Simulation summary

According to PBEsol, site-exchange disorder in ruthenium monosilicide (Pm-3m, No. 221) (long-range order parameter S = 0.75, with 1 fully ordered and 0 fully disordered) (remark: the lattice partly rebuilt itself on relaxing; a cell changed shape, which a film might not allow; not fully relaxed) has a typical d_NN(Ru–Ru) of 2.78 Å, a typical separation of Ru from its nearest Si neighbour of 2.39 Å and a typical d_NN(Si–Si) of 2.62 Å.

At the PBEsol level, randomly located aluminum vacancy defects (V_Al) in Ru₂Al₃ (I4/mmm, No. 139) (Al-site fraction 5%, overall site fraction 3.0/100) shows a typical d_NN(Ru–Ru) of 3.00 Å, a typical separation of Ru from its nearest Al neighbour of 2.50 Å and a typical d_NN(Al–Al) of 2.68 Å.